Calculated properties

LAK on r²SCAN geometries predicts that a Zn atom (bonded to 4 O; 3.90 Å from the defect) at interstitial H (charge +1; as a hydroxyl; nearest metals Ga at 2.6 Å, Zn at 2.7 Å, In at 2.7 Å, In at 3.0 Å and In at 3.0 Å) in amorphous phase of InGaZnO₄ (270 K/ps quench) (remark: such values missed their lab check; a learned potential made the glass; includes a lasting rearrangement of the glass) has a quadrupole coupling C_Q of ⁶⁷Zn of 23.8 MHz.
HSE06 on r²SCAN geometries predicts that a Zn atom (bonded to 4 O; 3.18 Å from the defect) at an O vacancy holding two H (charge +2; as one H on metal and a hydroxyl; the missing O was bonded to 1 In and 3 Zn; nearest metals Zn at 2.0 Å, Zn at 2.3 Å, Zn at 2.4 Å, In at 2.4 Å and Zn at 3.2 Å) in amorphous indium zinc oxide with an atomic In:Zn ratio of 1:3 (remark: such values missed their lab check; a learned potential made the glass) has a quadrupole coupling C_Q of ⁶⁷Zn of 22.2 MHz.
r2SCAN meta-GGA predicts that a Zn atom (bonded to 4 O; 3.92 Å from the defect) at an O vacancy holding two H (charge +2; as one H on metal and a hydroxyl; the missing O was bonded to 3 In; nearest metals In at 2.1 Å, In at 2.2 Å, In at 2.9 Å, Zn at 3.5 Å and In at 3.6 Å) in amorphous indium zinc oxide with an atomic In:Zn ratio of 1:5 (remark: such values missed their lab check; a learned potential made the glass) has a quadrupole coupling C_Q of ⁶⁷Zn of 25.0 MHz and a field-gradient asymmetry η of 0.78.
r²SCAN with semicore states gives a Zn atom (bonded to 4 O at 1.92 to 1.99 Å) in amorphous In-Ga-Zn-O (In:Ga:Zn = 1:3:6) (pristine, quenched model 1) (remark: such values missed their lab check; a learned potential made the glass) a quadrupole coupling C_Q of ⁶⁷Zn of 26.5 MHz.
LAK on r²SCAN geometries gives a Zn atom (bonded to 3 O; to 4 O without the defect; 1.66 Å from the defect) at an O vacancy (charge 0; the missing O was bonded to 2 In and 2 Zn; nearest metals Zn at 1.7 Å, In at 1.7 Å, In at 2.3 Å, Zn at 3.0 Å and Ga at 3.5 Å) in amorphous In-Ga-Zn-O (In:Ga:Zn = 1:1:2) (remark: such values missed their lab check; a learned potential made the glass; the structure isn't a minimum in HSE06) a quadrupole coupling C_Q of ⁶⁷Zn of 6.9 MHz.
HSE06 on r²SCAN geometries gives a Zn atom (bonded to 5 O; 3.82 Å from the defect) at an O vacancy (charge 0; the missing O was bonded to 2 Ga and 1 Zn; nearest metals Ga at 1.4 Å, Ga at 1.6 Å, Zn at 1.7 Å, Ga at 3.1 Å and Ga at 3.5 Å) in amorphous In-Ga-Zn-O (In:Ga:Zn = 1:1:4) (remark: such values missed their lab check; a learned potential made the glass) a quadrupole coupling C_Q of ⁶⁷Zn of 29.7 MHz.
HSE06 on r²SCAN geometries predicts that a Zn atom (bonded to 4 O; 3.81 Å from the defect) at an O vacancy (charge 0; the missing O was bonded to 2 In and 2 Zn; nearest metals Zn at 2.1 Å, In at 2.3 Å, Zn at 2.3 Å, In at 2.5 Å and Zn at 2.9 Å) in amorphous In-Ga-Zn-O (In:Ga:Zn = 5:1:6) (remark: such values missed their lab check; a learned potential made the glass; it may ionize in a larger cell) has a quadrupole coupling C_Q of ⁶⁷Zn of -11.5 MHz.